DFT results

According to PBEsol, Mn segregated at the Σ7 (321)[-111] symmetric tilt grain boundary in fcc Rh (one solute per 0.81 nm² of boundary area) (remark: the same calculation in r2SCAN missed its lab check) has an E_seg,min (from a bulk Rh substitutional site, negative if bound) of 0.00 eV.